Formula, Symmetry, Case, Method, Remark, Result
an adlayer of C6H6 on Si-terminated C49-TiSi2(021) (axes a < c < b), -, 1.36 nm² cell, rev-vdW-DF2, -, "electron work function at a surface coverage of 2.9 nm⁻² 4.58 eV; Δq_Bader per adsorbate (mean, negative for electron gain) at 2.9 nm⁻² -0.02 e"
dissociation of SiCl(OH)2 into Si(OH)2 and Cl in the gas phase, -, -, PBE0-D3(BJ)//ωB97X-D3(BJ), not checked against measurements, BDE at 0 K 2.89 eV
amorphous In-Ga-Zn oxide (In:Ga:Zn = 3:1:1), -, "Ga atom (bonded to 5 O at 1.85 to 1.99 Å), defect-free, quenched sample 2", r²SCAN with semicore states, "such values missed their lab check; a learned potential made the glass; the sign means little, as η is near 1", gallium-71 quadrupolar coupling C_Q 16.3 MHz
gaseous Y(OEt)3, -, -, PBE0-D3(BJ), -, "R(Y-O), central atom-ligand 2.026 angstrom; intrinsic atomic orbital charge on the central Y 1.43 e; atoms-in-molecules (AIM) charge of the central Y atom 2.24 e"
amorphous indium-zinc oxide (1:5 In:Zn), -, "O atom (bonded to 2 In and 2 Zn; 3.45 Å from the defect) at interstitial H (charge +1; as a hydroxyl; nearest metals Zn at 2.5 Å, Zn at 2.5 Å, Zn at 2.6 Å, Zn at 2.7 Å and Zn at 2.8 Å)", DFT (r2SCAN), such values missed their lab check; a learned potential made the glass; includes a lasting rearrangement of the glass, ¹⁷O NMR quadrupolar coupling parameter C_Q 3.21 MHz; EFG tensor asymmetry 0.70
"silicon dangling bond with two N neighbors and one O neighbor, near the interface between Si(001) and Si2N2O", -, "3.5 Å into the amorphous Si2N2O from interface 1, total charge 0, reaction: Si• + HCl → Si-Cl + H", LC-ωPBE, one path at one site in one model; an end point may not be fully relaxed; the products have a lower arrangement; not checked against measurements, energy of the final state with respect to the neutral dangling bond plus free HCl 1.22 eV
amorphous Ta2O5 with 4.7 OH per nm², -, "reaction OH* + AcOH → OAc* + H2O (AcOH = acetic acid), 1.27 nm² cell", optB88-vdW//r²SCAN+rVV10, "r2SCAN+rVV10 missed its lab check on barriers; an approximate top, which may be no true saddle; one patch of a glass that a learned potential made; the slab has a lower form", reaction barrier from the adsorbed state 0.37 eV; apparent barrier (transition state vs. separated reactants) -1.22 eV
Ta, Im-3m, "copper diffusion via vacancies, on the Ta sublattice, in a pair with one Ta vacancy", optB86b-vdW on r²SCAN geometries, not checked against measurements, "activation energy for migration in three dimensions 0.98 eV; highest saddle-point energy for solute jumps, relative to the most stable solute–vacancy pair 0.98 eV; solute–vacancy binding energy (positive = attractive) 0.38 eV"
a shorted capacitor of wurtzite AlN (0001) between Cu(110) electrodes, -, "8 cation planes thick, fcc Cu strained to fit the film, abrupt single-domain model, planes counted from the interface that the polarization points away from", r²SCAN+rVV10, not checked against measurements, polar cation–anion off-centring along the film normal in cation layer 7 0.57 angstrom; polar cation–anion off-centring along the film normal in cation layer 8 0.61 angstrom
Mo(110)-(2×1) with 0.5 ML of O in threefold hollow sites, -, "surface Mo atom (bonded to 2 O and 10 Mo, and to O of the adsorbate; 1.1 Å below the adsorbate-free surface's top heavy atom) beside intact adsorbed acetone, 0.89 nm⁻² coverage", r²SCAN on r²SCAN+rVV10 geometries, -, "Bader atomic charge q(Mo) in the electronic ground state 0.75 e; Bader atomic charge q(Mo) in the core-hole final state, hole charge counted 0.29 e"
O vacancy holding two H in amorphous Ga-Zn oxide (Ga:Zn = 5:1), -, "n-type limit (EF at the CBM), references ½O2 and ½H2", DD-PBE0, a learned potential made the glass; not checked against measurements, formation energy spread (1σ) over sites at charge +2 0.63 eV; formation energy spread (1σ) over sites at charge 0 0.66 eV
an isolated pair of neutral F and Y atoms, -, "lowest electronic state found, spin-unrestricted", scalar-relativistic r²SCAN, "spin-contaminated, so the true ground state's may differ", difference between the numbers of majority- and minority-spin electrons at 0.7 Å 0.00
solid ZrF4, C2/c, etch reaction ZrF4(s) + HCOOH(g) → ZrF3(HCOO)(g) + HF(g), HSE06-D3(BJ)//r²SCAN+rVV10, only r2SCAN+rVV10 has a lab check's verdict, overall reaction energy per removed atom 2.52 eV
the gas-phase dissociative electron attachment e⁻ + SbBr → Sb⁻ + Br, -, -, CCSD(T)//ωB97X-D3(BJ), not checked against measurements, 0 K thermochemical limit for the reaction 1.49 eV
YCl3 + PH3 dissociation channel of the isolated YCl3(PH3) molecule, -, -, B2GP-PLYP-D3(BJ)//ωB97X-D3(BJ), not checked against measurements, BDE at 0 K 0.97 eV
"In-Ga-Zn oxide (amorphous, 10:1:1 metal atomic ratio)", -, "In atom (with a share of the trapped electrons; neighbours O at 2.05, 2.10, 2.16 and 2.28 Å; nearest metal In at 2.77 Å; 5.5 Å from the defect) at interstitial H (charge -1; as a hydroxyl; nearest metals In at 2.5 Å, In at 2.6 Å, In at 2.8 Å, In at 2.8 Å and Zn at 3.4 Å)", LAK on r²SCAN geometries, "such values missed their lab check, which had only other elements; a learned potential made the glass; it may ionize in a larger cell; metals trap two of the electrons, and in HSE06 such forms are almost never as stable as charge +1", C_Q (e²qQ/h) of ¹¹⁵In -151 MHz; EFG tensor asymmetry 0.29
"Si0.5Ge0.5(100)-(2×1), with one H on each dimer atom, then modified (added HF: 0.8 per nm²)", -, "recoil ejection of H from the surface, kick along the outward normal to the H atom, which has 1 H-Ge bond to the surface and is outermost, 1.22 nm² cell at 0 K", DFT (r2SCAN), Bader's method divides the host's own bonds unreliably, mean Bader charge on the bonded Ge neighbors before the kick 0.24 e
a-HfO2 with an OH site density of 6.7 sites/nm², -, "reaction O-H* + Hf(NMe2)4 → O-Hf(NMe2)3* + HNMe2 (Hf(NMe2)4 = tetrakis(dimethylamido)hafnium) at a full inhibitor layer of benzenethiol (bound by PhSH + OH* → C6H5S* + H2O; 4.2 per nm²), less one molecule per cell,, 1.19 nm² supercell", rev-vdW-DF2//r²SCAN+rVV10, "not checked against measurements; a surface atom is drawn up, over an unknown barrier; one patch of a glass that a learned potential made; the separated products may be too high", reaction energy from the separated reactants to the separated products 0.22 eV
a Si dangling bond (backed by two C and one N) near the interface of nitrided SiO2 on 4H-SiC(11-20), -, "0.6 Å into the 4H-SiC from interface 2, total charge 0, reaction: Si• + H2 → Si-H + H", HISS, "one path at one site in one model; the end was held apart, and is no minimum; the same calculation in HSE06 missed its lab check", energy of the final state with respect to the neutral dangling bond plus free H2 0.84 eV
Si + Pt system (two neutral atoms in free space), -, "CM-frame energies, classical scattering off the repulsive wall of the lowest electronic state found", scalar-relativistic r²SCAN, not checked against measurements, elastic momentum-transfer cross section Qm at 100 eV 3.90 Å²; elastic momentum-transfer cross section Qm at 300 eV 2.48 Å²; elastic momentum-transfer cross section Qm at 1000 eV 1.31 Å²; elastic momentum-transfer cross section Qm at 3000 eV 0.664 Å²
clean (111) facet of Cu, -, "reaction HfCp(NMe2)3 → C11H22HfN3* + H* (by C-H scission; HfCp(NMe2)3 = (cyclopentadienyl)tris(dimethylamido)hafnium) at a full inhibitor layer of 1-octanethiol (bound by OctSH → C8H17S* + ½ H2; 6.1 per nm²), less one molecule per cell,, 1.48 nm² slab cell, gas phase at 10 Pa", transition-state theory on rev-vdW-DF2//r²SCAN+rVV10, "not checked against measurements; a lower path may exist; a surface atom is drawn up, over an unknown barrier; from a constrained structure, not a true saddle; with estimated vibrations", Arrhenius activation energy for reaction from the adsorbed state (250 °C) 5.78 eV; log10 of the rate constant from the adsorbed state in s⁻¹ at 250 °C -42.9; log10 of the reaction probability at 250 °C -58.2
ferroelectric LiTaO3, R3c, "nitrogen substitutional on oxygen (N_O), optimal growth conditions for doping, N at -1.03 eV and O at -3.8 eV on a chemical-potential scale where the pure elements are 0", r²SCAN with HSE06 band edges, an unsure finite-size correction; not checked against measurements, formation energy in the +5 charge state with the Fermi level at the valence band maximum -7.28 eV
interstitial oxygen in amorphous indium gallium zinc oxide (In:Ga:Zn = 3:2:1), -, "peroxide site, bond lengths at q = 0: O(1)–Ga 1.86 Å, O(1)–In 2.18 Å, O(2)–Ga 2.16 Å, O(2)–In 2.17 Å", HSE06 (relaxed in HSE06), "a learned potential made the glass; not checked against measurements, and a related check on crystals missed; one site in one model; includes a lasting rearrangement of the glass", charge-state transition level (-1/0) under the CBM 0.20 eV; charge-state transition level (-2/-1) under the CBM 1.00 eV; charge-state transition level (-1/0) referenced to the VBM 2.23 eV; charge-state transition level (-2/-1) referenced to the VBM 1.43 eV
gaseous BMe(OH2), -, name: aqua(methyl)boron, PBE0-D3(BJ)//ωB97X-D3(BJ), not checked against measurements, IE_v 9.09 eV; adiabatic ionization energy 6.15 eV